DFT results

r²SCAN+rVV10 predicts that the reaction Hf(CH3)2* + Cl* + CH4(g) → Hf(CH3)3* + HCl(g) at a top Hf atom (originally bonded to 4 O and 3 Cl) on chlorinated m-HfO2(-111) with 9.2 Cl/nm² (1.31 nm² slab cell) (remark: not checked against measurements; includes the strain of a crowded layer; may include a rearrangement of the surface) has a reaction energy of ligand uptake of 2.45 eV.

rev-vdW-DF2//r²SCAN+rVV10 predicts that the reaction Al* + F* + SiBr4(g) → AlBr* + SiFBr3(g) at a top Al atom (originally bonded to 3 F and 3 O) on fluorinated α-Al2O3 (0001) surface with an F coverage of 10.2 nm⁻² (restructured surface, 1.37 nm² supercell) (remark: not checked against measurements; the starting site has a lower form; the surface has many rebuilt forms, and lower ones may exist) has a reaction energy of ligand uptake of -0.22 eV.

RPBE//r²SCAN+rVV10 predicts that the reaction La* + F* + Hacnac(g) → La(acnac)* + HF(g) (acnac = 4-iminopent-2-en-2-olate) at a top La atom (originally bonded to 9 F) on (0001) facet of LaF3 (1.33 nm² slab cell) (remark: not checked against measurements) has a reaction energy of ligand uptake of 1.10 eV.

rev-vdW-DF2//r²SCAN+rVV10 predicts that the reaction Mg(PEt3)* + PEt3(g) → Mg(PEt3)2* at a top Mg atom (originally bonded to 5 Cl) on (10-14) facet of MgCl2 (1.56 nm² slab cell) (remark: not checked against measurements; a state may be metastable) has a reaction energy of ligand uptake of 0.00 eV.

RPBE//r²SCAN+rVV10 predicts that the reaction Zn* + iPrOH(g) → Zn(OiPr)* + H* (on O) at a top Zn atom (originally bonded to 3 O) on pristine wurtzite ZnO(10-10) (1.34 nm² slab cell) (remark: not checked against measurements) has a reaction energy of ligand uptake of -0.64 eV.

rev-vdW-DF2//r²SCAN+rVV10 gives the reaction ZrI2* + F* + HI(g) → ZrI3* + HF(g) at a top Zr atom (originally bonded to 6 F) on ZrF4 (β polymorph), (100) surface (1.54 nm² slab cell) (remark: not checked against measurements) a reaction energy of ligand uptake of 1.35 eV.

rev-vdW-DF2//r²SCAN+rVV10 predicts that the reaction InCl3* + NH3(g) → InCl3(NH3)* at a top In atom (originally bonded to 5 O) on clean bixbyite In2O3(111) (1.78 nm² slab cell) (remark: not checked against measurements; a state may be metastable; the last uptake includes an O atom's return to its site) has a reaction energy of ligand uptake of -1.16 eV.

r²SCAN+rVV10 predicts that the reaction Zr(CH3COO)* + CH3COOH(g) → Zr(CH3COO)2* + H* (on O) at a top Zr atom (originally bonded to 6 O) on uncovered monoclinic ZrO2 (-111) (1.33 nm² slab cell) (remark: not checked against measurements; a state may be metastable) has a reaction energy of ligand uptake of -2.08 eV.

r²SCAN+rVV10 gives the reaction Ni(NH3)* + NH3(g) → Ni(NH3)2* at the added Ni atom (originally bonded to 4 Cl) on NiCl2(10-14) with one added NiCl2 unit (1.44 nm² cell) (remark: not checked against measurements) a reaction energy of ligand uptake of -1.28 eV.

RPBE//r²SCAN+rVV10 predicts that the reaction Al* + F* + Ga(NMe2)3(g) → Al(NMe2)* + GaF(NMe2)2(g) at a top Al atom (originally bonded to 4 F and 2 O) on amorphous-state AlOF (restructured surface, 1.39 nm² supercell) (remark: not checked against measurements; one site of one small amorphous model) has a reaction energy of ligand uptake of 0.45 eV.

ωB97M-V//r²SCAN+rVV10 gives the reaction Zn(C2H5)* + F* + C2H6(g) → Zn(C2H5)2* + HF(g) at a top Zn atom (originally bonded to 5 F) on (110) facet of ZnF2 (1.65 nm² slab cell) (remark: not checked against measurements; a state may be metastable) a reaction energy of ligand uptake of 2.99 eV.

HSE06-D3(BJ)//r²SCAN+rVV10 gives the reaction Al* + PMe3(g) → Al(PMe3)* at the added Al atom (originally bonded to 5 F) on α-AlF3(01-12) with one added AlF3 unit (1.92 nm² cell) (remark: not checked against measurements; a state may be metastable) a reaction energy of ligand uptake of -0.99 eV.

r²SCAN+rVV10 predicts that the reaction Ga(HCOO)* + F* + HCOOH(g) → Ga(HCOO)2* + HF(g) at a top Ga atom (originally bonded to 3 F and 2 O) on fluorinated β-Ga2O3(010), with 11.6 F per nm² (1.37 nm² cell) (remark: not checked against measurements; the surface is metastable, as it has a lower form) has a reaction energy of ligand uptake of -0.50 eV.

RPBE//r²SCAN+rVV10 predicts that the reaction Zr* + F* + CH4(g) → Zr(CH3)* + HF(g) at a top Zr atom (originally bonded to 6 F) on ZrF4 (β polymorph), (-111) surface (1.80 nm² slab cell) (remark: not checked against measurements) has a reaction energy of ligand uptake of 2.54 eV.

rev-vdW-DF2//r²SCAN+rVV10 gives the reaction Y* + F* + Hhfac(g) → Y(hfac)* + HF(g) at a top Y atom (originally bonded to 8 F) on (010) facet of YF3 (1.66 nm² slab cell) (remark: not checked against measurements) a reaction energy of ligand uptake of -0.08 eV.

RPBE//r²SCAN+rVV10 gives the reaction Mg* + NH3(g) → Mg(NH3)* at a top Mg atom (originally bonded to 5 F) on (110) facet of MgF2 (1.58 nm² slab cell) (remark: not checked against measurements) a reaction energy of ligand uptake of -0.89 eV.